Relaxed structures from a DFT study of Se on P's site at the In core of the 90° Shockley partial in InP (F-43m)

They can include metastable forms and reference structures, such as a clean host or a free molecule. Learned potentials proposed many of the starting structures, and made any amorphous part.

The defect in the dipole's cell (In288P287Se, charge +1), relaxed in r2SCAN:
576
Lattice="20.4103 -20.5032 0.021 22.9027 20.5032 -0.0398 0 0 16.707" pbc="T T T"
In 23.597 -16.633 0.022
P 11.419 -10.67 0.023
P 21.139 -7.259 0.002
P 28.304 -7.264 0
In 8.96 -6.397 0.026
In 23.549 -6.396 -0.001
In 30.704 -6.431 0.022
P 30.783 -3.865 0.009
P 37.693 -3.931 -0.002
P 8.872 -3.83 0.048
P 23.698 -3.836 -0.005
In 3.963 -2.986 0.015
In 18.938 -2.984 -0.003
P 19.367 -0.45 -0.009
In 1.089 0.433 0.006
P 36.876 2.936 -0.008
P 22.073 2.991 -0.011
In 17.378 3.901 -0.006
In 24.489 3.866 -0.014
P 17.44 6.443 0.003
P 24.599 6.421 -0.007
P 31.884 6.36 0.039
In 34.307 7.249 -0.007
In 19.832 7.282 -0.005
In 27.02 7.264 0
P 12.648 9.791 -0.015
P 19.842 9.833 0.003
P 27.054 9.827 -0.005
In 15.043 10.625 0.031
In 22.236 10.692 -0.01
In 29.473 10.677 0.008
P 29.442 13.244 -0.013
P 22.183 13.251 -0.016
In 17.391 14.024 -0.004
In 24.586 14.101 -0.019
In 19.637 17.492 -0.032
P 3.527 -0.444 0.078
In 31.866 3.78 0.113
P 15.006 13.174 0.088
In 8.27 0.46 0.164
In 14.563 0.594 0.191
In 33.185 -3.088 0.289
P 33.934 -0.617 0.902
In 12.076 0.596 1.459
P 36.006 -0.63 1.742
P 12.762 -3.724 1.937
In 12.681 -6.305 2.033
P 30.053 -0.498 2.006
In 25.391 0.447 1.99
In 40.841 0.45 2.038
P 11.421 3.032 2.011
In 6.749 3.907 2.042
In 13.785 3.942 2.047
In 9.067 7.286 2.031
P 22.837 20.055 2.049
P 17.62 -17.506 2.088
In 20.027 -16.642 2.096
P 19.91 -14.09 2.092
P 27.084 -14.055 2.064
In 15.029 -13.266 2.098
In 22.313 -13.23 2.094
P 15.038 -10.686 2.094
P 22.285 -10.677 2.088
P 29.449 -10.678 2.076
In 31.86 -9.898 2.087
In 10.218 -9.773 2.119
In 17.465 -9.823 2.095
In 24.686 -9.819 2.086
P 31.845 -7.361 2.092
P 17.521 -7.256 2.1
P 24.723 -7.265 2.085
P 10.239 -7.185 2.112
In 19.947 -6.402 2.092
In 27.122 -6.42 2.084
P 27.229 -3.862 2.075
P 5.218 -3.822 2.111
P 20.103 -3.842 2.097
In 36.514 -3.144 2.102
In 22.528 -2.965 2.079
In 29.625 -3.039 2.094
In 15.292 -2.928 2.059
P 15.909 -0.44 2.118
P 22.95 -0.426 2.058
In 18.284 0.428 2.107
In 4.77 0.452 2.142
P 4.386 2.99 2.071
P 18.506 2.984 2.082
P 25.709 2.994 2.062
In 35.543 3.72 2.079
In 28.163 3.824 2.072
In 20.9 3.855 2.082
P 35.508 6.317 2.068
P 21.004 6.411 2.085
P 28.243 6.392 2.082
P 13.839 6.474 2.081
In 30.676 7.237 2.132
In 16.246 7.262 2.093
In 23.405 7.279 2.084
P 16.245 9.807 2.115
P 23.436 9.839 2.082
P 30.707 9.819 2.097
In 18.635 10.66 2.093
In 25.846 10.694 2.082
P 18.585 13.213 2.094
P 25.811 13.257 2.072
In 20.97 14.083 2.076
In 28.226 14.116 2.081
P 20.837 16.64 2.056
In 23.223 17.508 2.05
In 34.226 -6.541 2.222
In 7.637 -2.93 2.162
P 7.215 -0.391 2.281
P 33.034 2.884 2.25
P 34.167 -4.002 2.41
In 32.354 0.415 2.652
P 12.318 -0.42 3.851
In 28.832 0.428 4.038
In 37.082 0.427 3.991
In 11.649 -2.885 4.093
P 26.448 -0.438 4.129
P 39.563 -0.439 4.055
P 14.922 2.972 4.118
P 36.847 2.97 4.148
P 7.875 3.101 4.141
In 39.285 3.84 4.13
In 10.266 3.94 4.112
P 10.257 6.479 4.118
P 24.435 16.646 4.142
In 19.637 17.525 4.133
P 21.223 -17.516 4.18
In 23.619 -16.651 4.188
P 16.275 -14.103 4.179
P 23.505 -14.1 4.178
In 18.694 -13.243 4.179
In 25.9 -13.246 4.172
P 11.424 -10.683 4.197
P 18.678 -10.685 4.177
P 25.855 -10.696 4.173
In 28.252 -9.87 4.169
In 13.837 -9.769 4.173
In 21.09 -9.826 4.176
P 21.142 -7.269 4.175
P 28.25 -7.329 4.174
P 13.866 -7.184 4.154
In 30.662 -6.593 4.187
In 16.317 -6.365 4.183
In 23.547 -6.401 4.17
In 9.031 -6.245 4.198
P 30.643 -4.069 4.166
P 37.704 -3.906 4.203
P 16.436 -3.801 4.191
P 23.69 -3.845 4.166
P 9.069 -3.636 4.206
In 3.932 -2.992 4.189
In 18.905 -2.963 4.179
In 26.094 -2.984 4.161
P 3.532 -0.448 4.175
P 19.364 -0.432 4.235
In 1.127 0.438 4.152
In 14.717 0.401 4.194
In 21.795 0.438 4.176
P 29.357 2.948 4.183
P 22.087 2.989 4.165
In 17.312 3.832 4.162
In 24.505 3.857 4.154
P 17.407 6.389 4.179
P 24.616 6.42 4.164
P 31.88 6.351 4.244
In 19.803 7.249 4.172
In 34.31 7.233 4.164
In 12.655 7.29 4.168
In 27.034 7.279 4.166
P 12.641 9.828 4.174
P 19.827 9.805 4.176
P 27.08 9.849 4.165
In 15.051 10.613 4.211
In 22.222 10.675 4.171
In 29.502 10.727 4.176
P 22.173 13.233 4.163
P 29.51 13.311 4.161
In 17.394 14.042 4.188
In 24.574 14.089 4.159
In 31.85 3.771 4.333
P 15.027 13.152 4.264
In 8.36 0.587 4.404
In 32.928 -3.126 4.489
P 32.255 -0.636 5.128
In 10.854 0.588 5.655
P 30.176 -0.631 5.949
P 36.122 -0.503 6.136
In 40.814 0.434 6.146
In 29.585 -3.125 6.239
In 25.362 0.461 6.246
P 11.432 3.037 6.175
In 20.89 3.84 6.249
In 13.823 3.859 6.221
In 28.129 3.855 6.244
P 13.835 6.414 6.238
In 9.067 7.278 6.219
P 25.802 13.239 6.243
In 20.97 14.091 6.248
In 28.214 14.1 6.241
P 20.832 16.651 6.225
In 23.217 17.522 6.227
P 22.846 20.072 6.193
P 17.596 -17.517 6.261
In 20.012 -16.657 6.266
P 19.9 -14.101 6.269
P 27.082 -14.064 6.272
In 15.071 -13.221 6.268
In 22.307 -13.244 6.267
P 15.055 -10.655 6.257
P 22.277 -10.687 6.266
P 29.451 -10.68 6.259
In 31.855 -9.877 6.288
In 10.218 -9.772 6.282
In 17.481 -9.812 6.264
In 24.676 -9.825 6.257
P 17.533 -7.253 6.257
P 24.708 -7.273 6.262
P 31.845 -7.337 6.299
P 10.235 -7.183 6.28
In 19.957 -6.401 6.261
In 27.111 -6.448 6.264
In 12.675 -6.302 6.265
P 27.193 -3.895 6.261
P 5.2 -3.849 6.263
P 20.11 -3.846 6.255
P 12.745 -3.717 6.272
In 36.507 -3.051 6.276
In 22.533 -2.975 6.257
In 7.61 -2.927 6.267
In 15.254 -2.912 6.301
P 6.981 -0.44 6.32
P 22.956 -0.437 6.262
In 4.616 0.429 6.297
In 18.123 0.434 6.308
P 4.379 2.985 6.256
P 18.483 2.978 6.255
P 25.69 3.005 6.254
In 35.636 3.843 6.279
In 6.752 3.891 6.254
P 20.999 6.401 6.258
P 28.233 6.415 6.263
P 35.557 6.403 6.254
In 16.23 7.245 6.27
In 23.402 7.265 6.251
In 30.663 7.264 6.307
P 16.241 9.794 6.297
P 23.433 9.826 6.255
P 30.702 9.838 6.271
In 18.634 10.646 6.265
In 25.843 10.678 6.252
P 18.593 13.198 6.266
In 34.237 -6.531 6.368
P 15.66 -0.376 6.416
P 33.218 2.939 6.432
P 34.191 -3.987 6.486
In 33.844 0.464 6.823
P 10.572 -0.437 8.031
In 29.131 0.436 8.191
In 37.359 0.404 8.169
In 25.891 -13.194 8.341
P 25.873 -10.648 8.347
In 28.278 -9.817 8.343
P 13.898 -7.23 8.328
In 16.339 -6.395 8.35
P 16.49 -3.842 8.344
P 23.698 -3.836 8.349
In 18.935 -2.984 8.35
In 26.104 -2.959 8.342
In 11.275 -2.904 8.26
P 19.365 -0.45 8.345
P 39.745 -0.455 8.279
P 26.645 -0.431 8.26
In 21.77 0.442 8.329
P 36.876 2.936 8.346
P 7.932 2.981 8.318
P 22.072 2.991 8.342
P 29.392 2.977 8.311
P 15 3.108 8.335
In 10.293 3.896 8.273
In 17.378 3.901 8.348
In 24.488 3.865 8.34
In 39.288 3.855 8.323
P 10.255 6.441 8.299
P 24.599 6.421 8.347
In 12.657 7.25 8.324
In 34.307 7.25 8.346
In 19.832 7.281 8.348
P 12.648 9.791 8.338
P 27.053 9.826 8.347
In 22.236 10.691 8.343
P 22.182 13.25 8.338
P 29.441 13.244 8.337
In 17.391 14.023 8.349
In 24.585 14.101 8.331
P 24.453 16.659 8.313
In 19.637 17.492 8.322
P 21.213 -17.518 8.355
In 23.605 -16.648 8.353
P 16.279 -14.09 8.361
P 23.508 -14.092 8.354
In 18.698 -13.234 8.359
P 11.42 -10.67 8.375
P 18.676 -10.674 8.357
In 13.845 -9.8 8.352
In 21.09 -9.818 8.354
P 21.139 -7.259 8.355
P 28.305 -7.263 8.353
In 8.952 -6.374 8.367
In 23.549 -6.397 8.353
In 30.704 -6.431 8.375
P 30.783 -3.865 8.362
P 37.693 -3.932 8.353
P 8.856 -3.816 8.366
In 3.958 -2.98 8.355
P 3.526 -0.441 8.419
In 1.101 0.432 8.352
In 8.184 0.409 8.379
P 17.441 6.443 8.357
P 31.884 6.36 8.392
In 27.019 7.264 8.353
P 19.841 9.832 8.356
In 15.043 10.625 8.385
In 29.472 10.68 8.36
P 15.006 13.174 8.441
In 14.554 0.596 8.549
In 31.866 3.78 8.467
In 33.186 -3.088 8.642
P 33.934 -0.617 9.256
In 12.062 0.598 9.809
P 36.007 -0.63 10.095
P 12.759 -3.719 10.279
In 25.391 0.447 10.343
P 17.62 -17.505 10.441
In 20.027 -16.642 10.443
P 19.911 -14.09 10.444
P 27.082 -14.05 10.414
In 22.314 -13.23 10.438
P 15.038 -10.686 10.446
P 22.286 -10.677 10.439
P 29.449 -10.675 10.428
In 31.861 -9.898 10.44
In 17.465 -9.822 10.447
In 24.686 -9.818 10.44
P 31.846 -7.36 10.445
P 24.723 -7.264 10.439
P 10.239 -7.182 10.449
In 19.947 -6.402 10.445
In 27.122 -6.42 10.437
In 12.68 -6.3 10.383
P 27.229 -3.862 10.429
P 20.103 -3.842 10.449
In 22.528 -2.966 10.432
In 29.625 -3.039 10.447
In 15.29 -2.929 10.41
P 30.053 -0.498 10.359
P 22.95 -0.426 10.41
In 40.841 0.45 10.392
P 4.387 2.993 10.418
P 11.42 3.037 10.367
P 18.506 2.983 10.436
P 25.709 2.994 10.415
In 35.543 3.721 10.433
In 28.163 3.824 10.426
In 6.75 3.913 10.367
In 13.785 3.943 10.399
In 20.9 3.855 10.436
P 35.508 6.318 10.422
P 21.005 6.411 10.439
P 28.243 6.392 10.435
P 13.84 6.475 10.433
In 9.066 7.289 10.375
In 16.246 7.263 10.446
In 23.405 7.279 10.437
P 23.436 9.839 10.435
P 30.707 9.82 10.449
In 18.636 10.661 10.446
In 25.846 10.694 10.434
P 18.585 13.213 10.447
P 25.811 13.258 10.424
In 20.97 14.084 10.429
In 28.226 14.118 10.427
P 20.838 16.64 10.412
In 23.223 17.509 10.401
P 22.836 20.055 10.395
In 15.029 -13.265 10.451
In 10.217 -9.771 10.468
P 17.521 -7.256 10.452
P 5.22 -3.821 10.454
In 36.515 -3.143 10.456
In 7.639 -2.928 10.48
P 15.907 -0.441 10.471
In 18.282 0.427 10.461
In 4.772 0.455 10.47
In 30.677 7.237 10.485
P 16.245 9.808 10.468
In 34.226 -6.54 10.576
P 7.218 -0.388 10.594
P 33.034 2.884 10.604
P 34.167 -4.002 10.764
In 32.354 0.415 11.005
P 12.316 -0.414 12.211
In 37.081 0.427 12.345
In 11.674 -2.885 12.444
P 39.562 -0.438 12.409
In 28.832 0.428 12.391
P 21.221 -17.515 12.532
In 23.61 -16.636 12.518
P 16.275 -14.103 12.533
P 23.503 -14.089 12.529
In 18.694 -13.243 12.53
In 25.901 -13.245 12.522
P 11.423 -10.681 12.548
P 18.678 -10.684 12.53
P 25.855 -10.696 12.527
In 28.252 -9.868 12.52
In 13.837 -9.769 12.525
In 21.09 -9.826 12.528
P 21.142 -7.269 12.527
P 28.25 -7.328 12.527
P 13.866 -7.184 12.504
In 30.662 -6.592 12.54
In 16.318 -6.366 12.536
In 23.547 -6.401 12.524
In 9.038 -6.264 12.54
P 30.643 -4.069 12.519
P 16.438 -3.802 12.542
P 23.69 -3.845 12.519
P 9.083 -3.642 12.528
In 3.939 -2.997 12.528
In 18.906 -2.963 12.531
In 26.094 -2.984 12.514
P 3.534 -0.449 12.513
P 26.448 -0.438 12.483
In 1.117 0.439 12.497
In 14.721 0.404 12.546
In 21.797 0.439 12.529
P 29.358 2.948 12.537
P 14.922 2.974 12.471
P 22.088 2.989 12.518
P 36.848 2.97 12.502
P 7.871 3.112 12.477
In 17.313 3.833 12.516
In 39.285 3.841 12.483
In 24.505 3.858 12.508
In 10.267 3.958 12.457
P 17.408 6.39 12.533
P 24.616 6.421 12.518
P 10.255 6.492 12.469
In 19.803 7.25 12.526
In 34.31 7.234 12.517
In 12.657 7.292 12.52
In 27.035 7.279 12.519
P 12.642 9.83 12.527
P 19.828 9.806 12.53
P 27.08 9.85 12.518
In 22.223 10.676 12.524
In 29.502 10.725 12.528
P 22.175 13.235 12.517
P 29.51 13.312 12.51
In 17.394 14.042 12.542
In 24.575 14.091 12.509
P 24.44 16.649 12.496
In 19.637 17.526 12.486
P 37.704 -3.905 12.558
P 19.366 -0.432 12.587
In 8.456 0.616 12.614
P 31.88 6.351 12.597
In 15.051 10.614 12.564
P 15.027 13.153 12.618
In 31.85 3.771 12.686
In 32.928 -3.125 12.843
P 32.255 -0.636 13.482
In 10.874 0.595 14.026
P 30.176 -0.631 14.303
P 36.122 -0.503 14.49
In 40.812 0.435 14.499
P 11.422 3.047 14.525
P 22.848 20.074 14.545
P 17.597 -17.516 14.614
In 20.011 -16.654 14.619
P 19.899 -14.099 14.622
P 27.084 -14.069 14.625
In 15.071 -13.221 14.621
In 22.304 -13.24 14.62
P 15.054 -10.655 14.61
P 22.277 -10.685 14.62
P 29.449 -10.677 14.613
In 31.855 -9.877 14.641
In 10.22 -9.775 14.635
In 17.481 -9.813 14.617
In 24.677 -9.826 14.612
P 17.533 -7.254 14.61
P 24.709 -7.274 14.616
P 10.236 -7.184 14.633
In 19.957 -6.401 14.615
In 27.111 -6.448 14.618
In 12.68 -6.309 14.618
P 27.192 -3.895 14.615
P 5.203 -3.845 14.617
P 20.11 -3.847 14.608
P 12.753 -3.721 14.625
In 7.655 -3.102 14.615
In 29.585 -3.125 14.592
In 36.506 -3.051 14.629
In 22.533 -2.974 14.611
P 22.957 -0.436 14.615
In 25.362 0.462 14.599
P 4.369 3.035 14.609
P 18.484 2.979 14.608
P 25.691 3.006 14.607
In 20.891 3.842 14.602
In 35.636 3.844 14.632
In 6.763 3.888 14.598
In 13.824 3.857 14.574
In 28.13 3.855 14.598
P 13.832 6.412 14.591
P 21 6.402 14.611
P 28.233 6.415 14.616
P 35.557 6.404 14.608
In 16.229 7.244 14.623
In 9.067 7.283 14.573
In 23.404 7.267 14.605
P 23.435 9.829 14.609
P 30.703 9.838 14.624
In 18.634 10.646 14.619
In 25.846 10.68 14.606
P 18.593 13.198 14.619
P 25.803 13.244 14.597
In 20.971 14.092 14.602
In 28.217 14.089 14.594
P 20.834 16.652 14.578
In 23.22 17.523 14.58
P 31.845 -7.337 14.652
In 34.237 -6.531 14.721
In 15.265 -2.914 14.655
Se 6.963 -0.454 14.696
In 18.128 0.434 14.661
In 4.47 0.501 14.65
In 30.664 7.263 14.661
P 16.241 9.793 14.65
P 34.191 -3.987 14.84
P 15.665 -0.377 14.766
P 33.218 2.94 14.785
In 33.843 0.464 15.177
P 10.579 -0.453 16.374
In 29.131 0.436 16.545
In 37.358 0.404 16.522
In 11.294 -2.929 16.621
P 39.745 -0.455 16.632
P 26.645 -0.431 16.614
In 10.3 3.907 16.633
P 21.211 -17.516 16.71
P 16.279 -14.09 16.714
P 23.506 -14.082 16.711
In 18.698 -13.234 16.714
In 25.894 -13.198 16.698
P 18.675 -10.674 16.711
P 25.874 -10.651 16.701
In 13.846 -9.803 16.706
In 21.09 -9.818 16.709
In 28.278 -9.817 16.699
P 13.899 -7.232 16.683
In 16.341 -6.397 16.704
P 16.492 -3.843 16.701
In 26.104 -2.959 16.696
In 21.772 0.443 16.683
P 7.93 2.991 16.677
P 29.392 2.977 16.665
P 14.999 3.107 16.688
In 39.288 3.855 16.677
P 10.254 6.447 16.654
In 12.659 7.251 16.679
P 24.457 16.661 16.667
